DFT results

We ran MACE-MPA-0 (machine-learned potential) on orthorhombic Zr2CoSi2 (Immm) and found that its formation energy is -0.87 eV/atom.